Calculated properties

We ran r²SCAN ΔSCF on r²SCAN+rVV10 geometries on a surface Ru atom (bonded to 6 Al and 4 Ru, and to O of the adsorbate; 0.1 Å above the adsorbate-free surface's top heavy atom) beside intact adsorbed N2O on bare RuAl(110) (coverage 1.00 per nm²) (remark: its lab check passed, but had no case like this; its calibration, in a metal, may not carry over; at best metastable, as a reacted form is lower) and found that its BE(Ru 3d5/2) relative to the Fermi edge with single-line experimental calibration is 279.05 eV.
We ran RPBE ΔSCF on r²SCAN+rVV10 geometries on a surface Ru atom (bonded to 9 Ru, and to 2 N of the adsorbate; level with the adsorbate-free surface's top heavy atom) beside intact adsorbed N2O on uncovered (0001) face of ruthenium (at a coverage of 0.99/nm²) (remark: at best metastable, as a reacted form is lower) and found that its BE(Ru 3d5/2) relative to the Fermi edge with single-line experimental calibration is 279.89 eV and its Ru 3d5/2 binding energy shift relative to the substrate peak is -0.10 eV.